DFT results

When the (110) surface plane of CaLaNiCu (space group Amm2) (thickness t = 7.1 Å) is calculated with DFT (r2SCAN), the surface energy is 0.82 J/m2. We ran PBEsol+DMFT on the (11-20) surface plane of Co2Ag3Cu (space group P3m1) (thickness t = 4.0 Å) and found that its largest lasting moment of a d shell in the paramagnet is 1.813 μB and its largest instantaneous moment of a d shell is 1.934 μB. When the (001) surface plane of AgNiO2 (space group C2/c) (thickness t = 9.9 Å) is calculated with DFT (LDA), the work function is 5.10 eV. We ran hybrid DFT (HSE06) on a Cl-on-O substitution in Li6UO6 (space group R-3m) (sublattice concentration 1/24) (remark: doubtful) and found that its calculated widest gap near the Fermi level is 1.927 eV. When a Sb-on-As substitution (next to 4 Y and 2 Zr) in Y3ZrAs4 (space group Cmmm) (sublattice concentration 1/16) is calculated with MS0 (remark: doubtful: it includes the strain energy of another functional's geometry), the substitution energy is 1.11 eV. When Ir substituting for Co (4-fold site) in MgCo6AsP3 (space group P-6m2) (1 in 18) is calculated with DFT (PBEsol), the substitution energy is 0.58 eV. We ran DFT (r2SCAN) on a vanadium-on-W substitution (6-fold site) in W2Mo4C5Si (space group P3m1) (16.7% V doping) and found that its density of states within about 0.4 eV of the Fermi level is 0.346 states/eV per atom. We ran EAM (force field) on the (100) surface plane of Pt3Au2Cu4 (space group C2/m) (thickness t = 12.0 Å) and found that its surface energy is 2.09 J/m2. We ran hybrid DFT (HSE06) on the (11-20) surface plane of MgCdTe2 (space group R3m) (thickness t = 9.2 Å) and found that its ionization potential is 6.05 eV. We ran DFT (r2SCAN) on Hf2TiN3 (space group P2_1/m) and found that its lattice constant a is 5.444 Å, its lattice constant b is 3.149 Å and its lattice constant c is 7.683 Å. When a 2D sheet of InGaSe2 (space group Pmm2) (number of layers: 2) is calculated with HSE06+D3, the calculated smallest direct gap is 2.095 eV. When the (110) surface plane of RuRh4Al5 (space group P4/mmm) (thickness t = 8.4 Å) is calculated with DFT (PBEsol), the work function is 4.86 eV.